Computed values

Boltzmann equation in the hybrid HSE06, with Ge's mass set to 18 predicts that Be3GeS5 (C2221) (temperature: 300, grain: 20, mass of: Ge, mass: 18.0) has a share of the lattice thermal conductivity that is tunnelling between modes at 300 K by the Boltzmann equation in HSE06, with one element's mass changed of 1.00 %, a share of the heat-carrying phonons' scattering that is by four-phonon collisions at 300 K by the Boltzmann equation in HSE06, with one element's mass changed of 4.0 %, a free path beyond which half of the heat is carried at 300 K by the Boltzmann equation in HSE06, with one element's mass changed of 159.6 nm, a lattice thermal conductivity along a at 300 K by the Boltzmann equation in HSE06, with one element's mass changed of 31.13 W/(m K), a lattice thermal conductivity along b at 300 K by the Boltzmann equation in HSE06, with one element's mass changed of 36.63 W/(m K) and a lattice thermal conductivity along c at 300 K by the Boltzmann equation in HSE06, with one element's mass changed of 37.44 W/(m K).